compound; space group; system; method; remark; result
baddeleyite-type hafnium oxide; -; As_Hf, total magnetic moment 0 μB for q = -3 and 1 μB for q = -4; DFT-r2SCAN; "one charge is never the lowest (negative U); the same atoms are lower as another defect; a lower electronic state was found; it has rearranged away from the named sites; one charge would lose its carrier to a band; such energies were too low in their lab check"; vertical photoionization energy (electron release from charge -4) 2.56 eV
quartz (silica); P3221, no. 154; nearest-neighbor Ga_Si–H_i pair, N↑ − N↓ equivalent to 1 μB at q = -1 and 0 μB at q = -2, higher-lying local minimum at q = -2; HISS; "it has rearranged away from the named sites; one charge is never the lowest (negative U); the pair isn't bound at some charges; such values missed their lab check"; "vertical photoionization energy (electron release from charge -2) 3.99 eV; vertical emission energy if radiative (hole capture at charge -2) 4.99 eV"
beta-gallium oxide; -; Pt_Ga, Ga site, CN = 6 (O), d_avg = 2.00 Å, M = 1 μB (q = 0), 0 μB (q = -1); DFT-HSE06; "a lower electronic state was found; such energies were too low in their lab check"; vertical photoionization energy (electron release from charge -1) 1.65 eV
β-silicon nitride; P63/m, no. 176; Ge_Si, total magnetic moment 0 μB for q = 0 and 1 μB for q = -1; DD-r2SCAN; "one charge is never the lowest (negative U); such values missed their lab check"; "vertical photoionization energy (electron release from charge -1) 2.46 eV; vertical emission energy if radiative (hole capture at charge -1) 4.49 eV"
InGaZnO4; P2/m; vacancy of Ga next to a vacancy of O, with its cations ordered, on the O site with 2 Ga + 2 Zn neighbours at a mean 2.03 Å, net spin 1 μB at charge +2 and 2 μB at charge +1, in a metastable form at charge +1; HISS; "one charge is never the lowest (negative U); such values missed their lab check"; "vertical photoionization energy (electron release from charge +1) 1.90 eV; vertical emission energy if radiative (hole capture at charge +1) 2.15 eV"
monoclinic ZrO2; P21/c; Ru on Zr's site, net spin 2 μB at charge +2 and 3 μB at charge +1; DFT-HSE06; "the spin is unsure; a lower electronic state was found; the host also self-traps holes; such energies were too low in their lab check"; vertical photoionization energy (hole release from charge +2) 2.07 eV
diamond cubic silicon; Fd-3m, no. 227; Au_i, total magnetic moment 0 μB for q = +1 and 1 μB for q = 0; DD-r2SCAN; "one charge is never the lowest (negative U); such values missed their lab check"; "vertical photoionization energy (electron release from charge 0) 0.39 eV; vertical emission energy if radiative (hole capture at charge 0) 0.75 eV"
4H-silicon carbide; -; Cr_Si, at the k site of Si, total magnetic moment 3 μ_B for q = -1 and 4 μ_B for q = -2; DFT-HSE06; such energies were too low in their lab check; "vertical photoionization energy (electron release from charge -2) 0.47 eV; vertical emission energy if radiative (hole capture at charge -2) 2.67 eV"